r²SCAN run on amorphous 2:1:2 indium-gallium-zinc oxide, 11 non-hydroxyl O atoms (those within 4 Å of the defect) at interstitial H (charge -1; as a hydroxyl; nearest metals Zn at 2.4 Å, Ga at 2.5 Å, Ga at 2.6 Å, In at 2.8 Å and Ga at 2.8 Å) (remark: not checked against measurements; a learned potential made the glass; the structure isn't a minimum in HSE06; it may ionize in a larger cell; metals trap two of the electrons, and in HSE06 such forms are almost never as stable as charge +1; includes a lasting rearrangement of the glass; without the cell's charged background, about 0.2 eV higher per unit of positive charge) finished: initial-state ⟨EB(defect) − EB(no defect)⟩ for the O 1s level of the same atoms = 0.03 eV
r²SCAN run on amorphous InGaZnO4 with a low mass density of 5.24 g cm⁻³, 9 O atoms (those within 4 Å of the defect) at an O vacancy holding one H (charge +1; as H on metal; the missing O was bonded to 2 Ga and 1 Zn; nearest metals Ga at 1.7 Å, Ga at 1.8 Å, Zn at 3.4 Å, Ga at 3.9 Å and In at 3.9 Å) (remark: not checked against measurements; a learned potential made the glass; without the cell's charged background, about 0.2 eV higher per unit of positive charge) finished: initial-state ⟨EB(defect) − EB(no defect)⟩ for the O 1s level of the same atoms = 0.13 eV
r²SCAN run on amorphous 10:1:1 indium-gallium-zinc oxide, 14 non-hydroxyl O atoms (those within 4 Å of the defect) at interstitial H (charge +1; as a hydroxyl; nearest metals In at 2.5 Å, In at 2.6 Å, In at 2.8 Å, In at 2.9 Å and In at 2.9 Å) (remark: not checked against measurements; a learned potential made the glass; the structure isn't a minimum in HSE06; includes a lasting rearrangement of the glass; without the cell's charged background, about 0.2 eV higher per unit of positive charge) finished: initial-state ⟨EB(defect) − EB(no defect)⟩ for the O 1s level of the same atoms = 0.02 eV
r²SCAN run on amorphous 2:1:1 indium-gallium-zinc oxide, 11 non-hydroxyl O atoms (those within 4 Å of the defect) at interstitial H (charge +1; as a hydroxyl; nearest metals Zn at 2.3 Å, Ga at 2.4 Å, Zn at 2.9 Å, Zn at 3.0 Å and In at 3.0 Å) (remark: not checked against measurements; a learned potential made the glass; the structure isn't a minimum in HSE06; without the cell's charged background, about 0.2 eV higher per unit of positive charge) finished: initial-state ⟨EB(defect) − EB(no defect)⟩ for the O 1s level of the same atoms = 0.16 eV
r²SCAN run on amorphous 5:1:6 indium-gallium-zinc oxide, 11 O atoms (those within 4 Å of the defect) at an O vacancy holding one H (charge +1; as H on metal; the missing O was bonded to 1 In, 1 Ga and 1 Zn; nearest metals Ga at 1.8 Å, In at 2.0 Å, Zn at 2.8 Å, In at 3.4 Å and Zn at 3.7 Å) (remark: not checked against measurements; a learned potential made the glass; without the cell's charged background, about 0.2 eV higher per unit of positive charge) finished: initial-state ⟨EB(defect) − EB(no defect)⟩ for the O 1s level of the same atoms = 0.13 eV
r²SCAN run on amorphous In-Ga-Zn oxide (In:Ga:Zn = 1:3:2), 12 O atoms (those within 4 Å of the defect) at an O vacancy holding one H (charge +1; as H on metal; the missing O was bonded to 2 In and 1 Ga; nearest metals Ga at 1.8 Å, In at 2.1 Å, In at 2.2 Å, Ga at 3.1 Å and Ga at 3.2 Å) (remark: not checked against measurements; a learned potential made the glass; without the cell's charged background, about 0.2 eV higher per unit of positive charge) finished: initial-state ⟨EB(defect) − EB(no defect)⟩ for the O 1s level of the same atoms = 0.27 eV
r²SCAN run on a-Ga2O3, 14 non-hydroxyl O atoms (those within 4 Å of the defect) at interstitial H (charge +1; as a hydroxyl; nearest metals Ga at 2.3 Å, Ga at 2.4 Å, Ga at 2.5 Å, Ga at 2.7 Å and Ga at 3.1 Å) (remark: not checked against measurements; a learned potential made the glass; without the cell's charged background, about 0.2 eV higher per unit of positive charge) finished: initial-state ⟨EB(defect) − EB(no defect)⟩ for the O 1s level of the same atoms = 0.17 eV
r²SCAN run on amorphous 4:2:3 indium-gallium-zinc oxide, 96 O atoms, no defects, quench #3 (remark: not checked against measurements; a learned potential made the glass) finished: average initial-state O 1s binding energy shift of the 5 atoms bonded to 3 In and 1 Ga, relative to the average over all O atoms = 0.13 eV, average initial-state O 1s binding energy shift of the 8 atoms bonded to 3 In and 1 Zn, relative to the average over all O atoms = 0.01 eV, average initial-state chemical shift in O 1s binding energy for the 4 sites that are 4-fold coordinated by indium, referenced to the mean over all oxygen sites = 0.32 eV, average initial-state O 1s binding energy shift of the 4 atoms bonded to 1 In and 2 Ga, relative to the average over all O atoms = 0.06 eV, mean O 1s core-level binding-energy shift for the 3 sites with 1 In, 2 Ga and 1 Zn nearest neighbors (initial state, relative to the mean of all O sites) = 0.47 eV, mean O 1s core-level binding-energy shift for the 13 sites with 1 In, 1 Ga and 1 Zn nearest neighbors (initial state, relative to the mean of all O sites) = -0.06 eV
PBEsol on HSE06 geometries run on Al2O3 on Al0.25Ga0.75N(0001), model's 58 O atoms bonded to three Al in the amorphous Al2O3 in a stack (remark: atoms' shifts narrowly missed their lab check; one small model of the interface; the glass has partly ordered) finished: mean initial-state ΔBE(O 1s) relative to the a-Al2O3 interior average = 0.16 eV, minimum initial-state O 1s core-level shift relative to the mean line inside the amorphous Al2O3 = -0.69 eV, max initial-state ΔEB(O 1s) relative to the average EB inside the amorphous Al2O3 = 0.91 eV
PBEsol on r2SCAN geometries run on amorphous Ta2O5 layer between (001)-oriented TiN electrodes, model's 24 O atoms bonded to three Ta in the amorphous Ta2O5 in a stack (remark: atoms' shifts narrowly missed their lab check; one small model of the interface; the shift's zero is unsure by a few tenths of an eV) finished: O 1s ΔBE (initial state, mean) vs. the a-Ta2O5 average at 3–5.5 Å from the metal = 0.14 eV, lowest O 1s binding energy shift without final-state screening, with zero at the mean line in amorphous Ta2O5 at a distance of 3 to 5.5 Å from the metal = -0.25 eV, maximum O 1s initial-state CLS with respect to the average line position 3–5.5 Å from the metal in a-Ta2O5 = 0.49 eV
r²SCAN run on amorphous indium gallium oxide with an atomic In:Ga ratio of 3:1, 12 O atoms (those within 4 Å of the defect) at an O vacancy (charge +2; the missing O was bonded to 3 In and 1 Ga; nearest metals In at 2.4 Å, In at 2.4 Å, In at 2.7 Å, Ga at 3.0 Å and Ga at 3.5 Å) (remark: not checked against measurements; a learned potential made the glass; includes a lasting rearrangement of the glass; without the cell's charged background, about 0.2 eV higher per unit of positive charge) finished: initial-state ⟨EB(defect) − EB(no defect)⟩ for the O 1s level of the same atoms = -0.11 eV
r²SCAN run on amorphous In-Zn oxide (In:Zn = 1:1), 12 non-hydroxyl O atoms (those within 4 Å of the defect) at interstitial H (charge -1; as a hydroxyl; nearest metals Zn at 2.5 Å, In at 2.6 Å, In at 2.7 Å, Zn at 2.8 Å and In at 2.8 Å) (remark: not checked against measurements; a learned potential made the glass; it may ionize in a larger cell; metals trap two of the electrons, and in HSE06 such forms are almost never as stable as charge +1; includes a lasting rearrangement of the glass; without the cell's charged background, about 0.2 eV higher per unit of positive charge) finished: initial-state ⟨EB(defect) − EB(no defect)⟩ for the O 1s level of the same atoms = -0.12 eV
r²SCAN run on amorphous 2:3:1 indium-gallium-zinc oxide, 13 O atoms (those within 4 Å of the defect) at an O vacancy holding one H (charge -1; as H on metal; the missing O was bonded to 1 In and 2 Ga; nearest metals Ga at 1.6 Å, Ga at 2.2 Å, In at 2.5 Å, Ga at 2.7 Å and Ga at 3.5 Å) (remark: not checked against measurements; a learned potential made the glass; it may ionize in a larger cell; metals trap two of the electrons, and in HSE06 such forms are almost never as stable as charge +1; without the cell's charged background, about 0.2 eV higher per unit of positive charge) finished: initial-state ⟨EB(defect) − EB(no defect)⟩ for the O 1s level of the same atoms = -0.17 eV
r²SCAN run on amorphous 1:2:1 indium-gallium-zinc oxide, 12 non-hydroxyl O atoms (those within 4 Å of the defect) at interstitial H (charge -1; as a hydroxyl; nearest metals Zn at 2.4 Å, Ga at 2.5 Å, Zn at 2.6 Å, Ga at 2.7 Å and Zn at 2.7 Å) (remark: not checked against measurements; a learned potential made the glass; it may ionize in a larger cell; metals trap two of the electrons, and in HSE06 such forms are almost never as stable as charge +1; without the cell's charged background, about 0.2 eV higher per unit of positive charge) finished: initial-state ⟨EB(defect) − EB(no defect)⟩ for the O 1s level of the same atoms = -0.06 eV
r²SCAN run on amorphous gallium zinc oxide with an atomic Ga:Zn ratio of 2:1, 12 O atoms (those within 4 Å of the defect) at an O vacancy holding one H (charge +1; as H on metal; the missing O was bonded to 2 Ga and 1 Zn; nearest metals Ga at 1.8 Å, Zn at 2.2 Å, Ga at 2.8 Å, Ga at 3.1 Å and Ga at 3.3 Å) (remark: not checked against measurements; a learned potential made the glass; without the cell's charged background, about 0.2 eV higher per unit of positive charge) finished: initial-state ⟨EB(defect) − EB(no defect)⟩ for the O 1s level of the same atoms = -0.05 eV
r²SCAN run on amorphous 3:1:2 indium-gallium-zinc oxide, 96 O atoms, no defects, quench #4 (remark: not checked against measurements; a learned potential made the glass) finished: average initial-state chemical shift in O 1s binding energy for the 7 sites that are 3-fold coordinated by indium, referenced to the mean over all oxygen sites = -0.33 eV, average initial-state O 1s binding energy shift of the 7 atoms bonded to 3 In and 1 Ga, relative to the average over all O atoms = 0.18 eV, average initial-state O 1s binding energy shift of the 16 atoms bonded to 3 In and 1 Zn, relative to the average over all O atoms = 0.04 eV, average initial-state chemical shift in O 1s binding energy for the 6 sites that are 4-fold coordinated by indium, referenced to the mean over all oxygen sites = -0.02 eV, mean O 1s core-level binding-energy shift for the 5 sites with 1 In, 1 Ga and 1 Zn nearest neighbors (initial state, relative to the mean of all O sites) = -0.15 eV, mean O 1s core-level binding-energy shift for the 4 sites with 1 In, 1 Ga and 2 Zn nearest neighbors (initial state, relative to the mean of all O sites) = 0.24 eV